Ni3Ge(BO3)2(CO3)2 [R-3], substrate: sapphire(0001) by DFT-r2SCAN -> film strain on (0001) sapphire in the best-matching simple epitaxial relationship 4.1 %, epitaxial strain on sapphire(0001) (best symmetry-preserving lattice match) 4.1 %, misfit strain for the best simple symmetry-preserving match to sapphire(0001) 4.1 %, minimal coincident interface area (MCIA) with sapphire(0001) within 2% strain 235 Å²